{"compound": "CH3CH2I* dissociating to CH3CHI* + H* on Ru(0001) at 1.9 chd/nm²", "system": "1.59 nm² cell, chd: 1,3-cyclohexadiene", "method": "r²SCAN+rVV10//rev-vdW-DF2", "remark": "the same calculation in rev-vdW-DF2 missed its lab check on clean surfaces' barriers; only an estimate, as no saddle converged; the clean surface's cell may differ in width; the clean surface's value is doubtful; further bonds break past the saddle; the top lies below the separated reactants or products", "ΔΔE_TS (covered − clean, each vs. gas phase) [eV]": 0.88}